Calculated properties

formula, symmetry, system, method, result
Sc5Co4Sn, P4/mmm, -, DFT (LDA), calculated band gap 0.00 eV
HoAgO2, R-3m, on the lattice of NaHoO2, DFT-PBEsol, maximum local spin moment 3.822 μB
Th4N2Bi2SO, C222, +0.5% biaxial strain in the (100) plane, DFT-HSE06, longest N–neighbour distance in the first coordination sphere 2.467 Å; ε⊥ (normal to the (100) plane) -0.285 %
ordered CdS0.25Se0.75, C2/m, -, DFT-r2SCAN, V/N 22.4 Å³/atom